First-principles data

## tetragonal LiAsTeO6 (space group P-421m, tetragonal)
r²SCAN+rVV10 results
mean atomic volume: 9.7 Å^3/atom

## orthorhombic TaW2 (space group Cmcm, orthorhombic)
DFT (r2SCAN) results
E_f: -0.09 eV atom⁻¹

## tetragonal Si35C37 (space group P-4m2, tetragonal)
hybrid DFT (HSE06) results
mean atomic volume: 10.1 Å^3/atom

## hexagonal Cs2Ba (space group P63/mmc, hexagonal), (20-23) facet
r²SCAN+rVV10 results
work function: 2.13 eV

## Cs2WO(O2)F4 (space group Cc)
r²SCAN+rVV10 results
total magnetic moment per atom: 0.00 Bohr magnetons per atom

## Sn3GeO8 (space group Immm)
hybrid DFT (HSE06) results
mean atomic volume: 11.3 Å^3/atom

## tetragonal UCoC2 (space group P4/nmm, tetragonal)
DFT (r2SCAN) results
maximum on-site magnetic moment: 1.01 μB
μ_0M_s: 0.00 T
modulus of the electron spin polarization P(EF): 0.00 %
min(E_non-FM) − EFM: -39 meV per magnetic atom

## monoclinic NdTaO4 (neodymium orthotantalate) (space group P2, monoclinic)
DFT (r2SCAN) results
remark: 4f moments left out
total magnetic moment per atom: 0.00 Bohr magnetons per atom

## orthorhombic Sc2ZrO5 (space group Cmcm, orthorhombic)
hybrid DFT (HSE06) results
remark: without LO-TO splitting
highest phonon wavenumber at q = 0 (without LO–TO splitting): 744 cm⁻¹

## monoclinic Li8Th3ZrTe12 (space group P2, monoclinic)
DFT (r2SCAN) results
mean atomic volume: 31.5 Å^3/atom

## monoclinic MnAg3In2 (space group Pm, monoclinic), (010) facet
DFT (r2SCAN) results
surface energy per unit area: 0.67 J m⁻²

## otavite (cadmium(II) carbonate) (space group R-3c, rhombohedral)
DFT (r2SCAN) results
theoretical density: 4.98 g cm⁻³
formation energy ΔEcp relative to the most competing phases: -186 meV per atom
crystal binding energy relative to isolated atoms: 4.95 eV atom⁻¹
experimental value: density = 5.026 g/cm³ (hexagonal)

## Sb5Se5S2 (space group C2/m), (10-1) surface
r²SCAN+rVV10 results
surface energy per unit area: 0.22 J m⁻²

## orthorhombic WCoIr2 (space group Cmcm, orthorhombic)
DFT (r2SCAN) results
E_f: -0.25 eV atom⁻¹

## BaThZn2Si2 (space group P-3m1)
DFT (r2SCAN) results
K0: 72 GPa

## orthorhombic Ga8Al7Ge2SiAs14 (space group Fmm2, orthorhombic), (100) facet
DFT (r2SCAN) results
remark: on the Ga2Al2GeAs3 side of (100), with the saddle 0.58 eV below the gas
kinetic barrier to dissociative adsorption of NH3 gas with the r2SCAN meta-GGA: 0.00 eV